Calculated properties

the gas-phase ion-pair formation e⁻ + GeHMe2Cl → GeMe2Cl⁺ + H⁻ + e⁻ was studied in CCSD(T)//ωB97X-D3(BJ) (remark: not checked against measurements), where its thermochemical threshold energy at 0 K equals 9.80 eV.
Within DFT (r2SCAN), an O vacancy in amorphous In-Ga-Zn oxide (In:Ga:Zn = 5:1:6) (162-atom sample no. 6, Fermi level at the conduction band minimum, against ½O2) (remark: a learned potential made the glass; not checked against measurements) is found to have a lowest formation energy plus long-range migration barrier (charge +2) of 2.80 eV.
a (100)-oriented ZrSi₂ surface [Cmcm] (axes: 3.7 × 14.8 × 3.7 Å) was studied in RPBE//rev-vdW-DF2 (remark: not checked against measurements), where its surface energy equals 1.70 J/m2.
Au₂CaGe₂ [I4/mmm] (after r2SCAN structural relaxation) was studied in r2SCAN + spin-orbit coupling, where its ballistic conductance per area (across the (001) plane) equals 0.601 ×10¹⁵ S/m², its ballistic conductance per area (across the (100) plane) equals 0.467 ×10¹⁵ S/m², its ballistic conductance per area (across the (110) plane) equals 0.454 ×10¹⁵ S/m², its ballistic conductance per area (across the (101) plane) equals 0.489 ×10¹⁵ S/m² and its ballistic conductance per area (across the (111) plane) equals 0.470 ×10¹⁵ S/m².